formula; space group; theory; remark; hole effective mass (harmonic mean over directions) [m_0]
Li2NaP; No. 160; DFT-LDA; doubtful; 0.367
Na2Rb2SeTe; No. 99; MGGAC; doubtful; 1.312